DFT results

## NbMo4Cr (P4/mmm)
LDA results
N(E) within ~0.2 eV of E<sub>F</sub>: 0.662 states/eV per atom

## PtVB (Cmcm)
PBEsol results
N(E) within ~0.2 eV of E<sub>F</sub>: 0.571 states/eV per atom